Simulation summary

According to HSE06 on r²SCAN geometries, an O vacancy (charge +1; the missing O was bonded to 1 In, 1 Ga and 1 Zn; nearest metals Ga at 1.7 Å, Zn at 2.1 Å, In at 2.2 Å, Zn at 2.8 Å and Zn at 3.0 Å) in amorphous InGaZnO₄ (remark: not checked against measurements; a learned potential made the glass; this form is never the stable one in HSE06) has an rms EPR linewidth ΔB_rms (whole pattern, In, Ga and H hyperfine structure) of 75.7 mT, a second-moment width √M_2 of the full In, Ga and H ESR hyperfine envelope omitting the nucleus with the largest share of M_2 of 37.2 mT and a spin delocalization (participation ratio, fraction of the ~170-atom cell) of 0.041.